Simulation summary

CaPtSi3 (I4mm); PBEsol with spin–orbit coupling; resistivity rise at 300 K: 0.39 % per K; resistivity at 77 K: 2.9 μΩ cm; resistivity of 8nm wire along best of three axes at 300 K: 42 μΩ cm; current weighted mean free path at 300 K: 8.3 nm; Drude lifetime at 300 K: 10 fs; electronic thermal conductivity by Wiedemann Franz at 300 K: 31 W/(m K)
ZrCo2Si2 (I4/mmm); r2SCAN meta-GGA; resistivity rise at 300 K: 0.40 % per K; resistivity at 77 K: 1.4 μΩ cm; resistivity of 8nm wire along best of three axes at 300 K: 16 μΩ cm; current weighted mean free path at 300 K: 11 nm; Drude lifetime at 300 K: 20 fs; electronic thermal conductivity by Wiedemann Franz at 300 K: 60 W/(m K)